{"compound": "Cs2 Pb1 S1 Se3 Zn2", "space_group": "Cm, monoclinic", "method": "PBEsol+D3(BJ)", "remark": "doubtful: it includes the strain energy of another functional's geometry", "formation energy per atom [eV atom⁻¹]": -0.86}
{"compound": "Br1 Cl3 Li3 Na1", "space_group": "Pm-3m, cubic", "method": "r²SCAN", "formation energy per atom [eV atom⁻¹]": -1.99}
{"compound": "Ba1 K1 O6 Ti2", "space_group": "Pmm2, orthorhombic", "method": "HSE06", "remark": "doubtful: it includes the strain energy of another functional's geometry", "formation energy per atom [eV atom⁻¹]": -2.74}
{"compound": "Cd1 Mg1 N2 Rh2", "space_group": "P4/mmm, tetragonal", "method": "r²SCAN", "formation energy per atom [eV atom⁻¹]": 0.03}
{"compound": "Al2 Ni3 Y1", "space_group": "Cmmm, orthorhombic", "method": "LDA", "remark": "doubtful: it includes the strain energy of another functional's geometry", "formation energy per atom [eV atom⁻¹]": -0.60}
{"compound": "Ag2 As1 Cu1 O4", "space_group": "P1, triclinic", "method": "RPA@r2SCAN", "remark": "doubtful: it includes the strain energy of another functional's geometry", "formation energy per atom [eV atom⁻¹]": -0.81}
{"compound": "Ga5 In1 P6", "space_group": "R3, rhombohedral", "method": "PBEsol+D3(BJ)", "formation energy per atom [eV atom⁻¹]": -0.32}
{"compound": "As2 In6 P3 Sb1", "space_group": "C2/m, monoclinic", "method": "PET-OMat-S (machine-learned potential)", "formation energy per atom [eV atom⁻¹]": 0.01}
{"compound": "Ga1 Mg1 Y1 Zn1", "space_group": "F-43m, cubic", "method": "r²SCAN", "formation energy per atom [eV atom⁻¹]": -0.42}
{"compound": "As2 Ga7 P3 Sb2", "space_group": "R3m, rhombohedral", "method": "PBEsol", "formation energy per atom [eV atom⁻¹]": -0.25}
{"compound": "Bi1 Cl4 Sc3 Se4", "space_group": "Cm, monoclinic", "method": "rVV10", "formation energy per atom [eV atom⁻¹]": -1.63}
{"compound": "Y2H2O2SeS", "space_group": "Pm", "method": "PBEsol", "formation energy per atom [eV atom⁻¹]": -2.02}
{"compound": "Ag1 As1 Mn3", "space_group": "P-4m2, tetragonal", "method": "MS1", "formation energy per atom [eV atom⁻¹]": 0.20}
{"compound": "Al1 Si1 Ti1", "space_group": "P3_212, trigonal", "method": "N12", "formation energy per atom [eV atom⁻¹]": -0.49}
{"compound": "Ti6AlSi", "space_group": "P-6m2", "method": "PBEsol", "formation energy per atom [eV atom⁻¹]": -0.40}
{"compound": "Cd1 Ni4 Sc1", "space_group": "F-43m, cubic", "method": "AM05", "remark": "doubtful: it includes the strain energy of another functional's geometry", "formation energy per atom [eV atom⁻¹]": -0.38}